{"compound": "Ba2UCuO6", "space_group": "Fm-3m", "method": "PBEsol", "volume [Å³/atom]": 14.3}